DFT results

According to r2SCAN+rVV10, C₁₂H₁₈N₈O₆ (space group P1̄) has a distance to the next valence band of 0.00 eV.
At the r2SCAN+rVV10 level, Bi₂LaCs₃S₆ (space group C2/m) shows a band centre from the valence band top (filled shells, Bi 6s) of -9.47 eV, an electrons per atom (filled shells, Bi 6p) of 2.1, an electrons per atom (filled shells, S 3p) of 4.9 and a band centre from the valence band top (filled shells, S 3p) of -1.48 eV.
At the r2SCAN meta-GGA level, YPd6Au5 (space group Cmmm) shows a reflectance (450 nm) of 53 %, a reflectance (550 nm) of 54 %, a reflectance (633 nm) of 56 % and a reflectance (650 nm) of 56 %.
According to r2SCAN meta-GGA, Rh2NiGa (space group P4/mmm) has a site moments (Rh) of 0.51 μB, a site moments (Ni) of 1.01 μB and a site moments (Ga) of -0.03 μB.